Computed values

| Compound | Space group | System | Theory | Remark | Result |
|---|---|---|---|---|---|
| Ti₂Ru | I4/mmm | vanadium-on-Ti substitution, 1/18 substitution | r²SCAN+SOC | - | electronic density of states near the Fermi level (within about 0.4 eV) 0.902 states/eV per atom |
| Hf₃Ti₃CoSb₂ | P6̄2m | - | r2SCAN | - | electronic density of states near the Fermi level (within about 0.4 eV) 0.775 states/eV per atom; modulus of rigidity (Hill average) 71.78 GPa; polycrystalline Young's modulus (Hill) 181.9 GPa; c11 233.5 GPa; c12 104.1 GPa; c13 76.02 GPa |
| Ru₃Co₆Cu₅ | P3m1 | - | PBEsol | doubtful | electronic density of states near the Fermi level (within about 0.4 eV) 0.945 states/eV per atom; degree of spin polarisation around EF -25.85 %; maximum local spin moment 1.635 μB |
| LaScAl₄ | Pmma | Cd-on-Al substitution (site 1 of 3), 1/16 substitution | r2SCAN | - | electronic density of states near the Fermi level (within about 0.4 eV) 0.549 states/eV per atom |